Simulation summary

compound  symmetry  method  result
YCr4Ti3O12  R-3  r²SCAN+U  highest magnetic moment on any atom 3.08 μB; saturation magnetization 0.84 T; energy of the lowest non-ferromagnetic order relative to the ferromagnetic state 2 meV per magnetic atom
CoF6PtRb2  Fm-3m  r²SCAN+U  highest magnetic moment on any atom 2.58 μB; saturation magnetization 0.08 T
CsO6OsTe  P4122  r²SCAN+rVV10  highest magnetic moment on any atom 1.07 μB; saturation magnetization 0.00 T
dicobalt phosphide  P4/nmm  r2SCAN  highest magnetic moment on any atom 1.09 μB; saturation magnetization 0.00 T; modulus of the electron spin polarization P(E_F) 0.0 %; energy of the lowest non-ferromagnetic order relative to the ferromagnetic state -19.8 meV per magnetic atom
Fe2Li4O9  P1  PBE  highest magnetic moment on any atom 1.17 μB; saturation magnetization 0.00 T; energy of the lowest non-ferromagnetic order relative to the ferromagnetic state -19 meV per magnetic atom
CuMnSe2  Pna21  r2SCAN  highest magnetic moment on any atom 4.07 μB; saturation magnetization 0.52 T; modulus of the electron spin polarization P(E_F) 100 %; energy of the lowest non-ferromagnetic order relative to the ferromagnetic state 65 meV per magnetic atom
AsRuTi  Ima2  r2SCAN  highest magnetic moment on any atom 0.49 μB; saturation magnetization 0.08 T; modulus of the electron spin polarization P(E_F) 0.0 %; energy of the lowest non-ferromagnetic order relative to the ferromagnetic state 5 meV per magnetic atom
Mg9Mn3N8  R-3  r2SCAN  highest magnetic moment on any atom 3.69 μB; saturation magnetization 0.00 T; energy of the lowest non-ferromagnetic order relative to the ferromagnetic state -344 meV per magnetic atom